Simulation summary

AuC₂Ti₃ [P6₃/mmc] was studied in r2SCAN, where its avg. Bader vol. (Ti) equals 8.8 Å^3, its avg. Bader vol. (Au) equals 23.8 Å^3 and its avg. Bader vol. (C) equals 12.9 Å^3.